Calculated properties

monoclinic MoS5SeTa2 (space group Cm, no. 8) by optB86b-vdW => heat of formation -1.01 eV per atom
orthorhombic As2ClLa3 (space group Immm, no. 71) by r2SCAN meta-GGA => heat of formation -1.93 eV per atom
trigonal IKO6Sn (space group P312, no. 149) by HSE06 hybrid DFT => heat of formation -1.01 eV per atom
La3Bi2Se (space group Immm) by r2SCAN meta-GGA => heat of formation -1.61 eV per atom
tetragonal Ge2HfZr2 (space group P4/mbm, no. 127) by r2SCAN meta-GGA => heat of formation -0.86 eV per atom
monoclinic Ag5Cd5Mg2 (space group C2/m, no. 12) by r2SCAN meta-GGA => heat of formation -0.10 eV per atom
orthorhombic CaIrSn (space group Pnma, no. 62) by r2SCAN meta-GGA => heat of formation -0.64 eV per atom
Nd5Pb2Sn2 (space group Cmce) by r2SCAN meta-GGA => heat of formation -0.85 eV per atom
orthorhombic CsCuO2 (space group Cmcm, no. 63) by HSE06 hybrid DFT => heat of formation -0.94 eV per atom
K2PtBr4 (space group P4/mmm) by r2SCAN meta-GGA => heat of formation -1.30 eV per atom; vs measured: formation enthalpy = -920.5 kJ/mol (single crystal, 298 K)
rhombohedral O3Sc2 (space group R-3c, no. 167) by PBE0 => heat of formation -3.71 eV per atom; vs measured: O3Sc2 (Ia-3): formation enthalpy = -455.4 kcal/mol (298 K)
tetragonal AgAlHg2S4 (space group I-42m, no. 121) by r2SCAN meta-GGA => heat of formation -0.55 eV per atom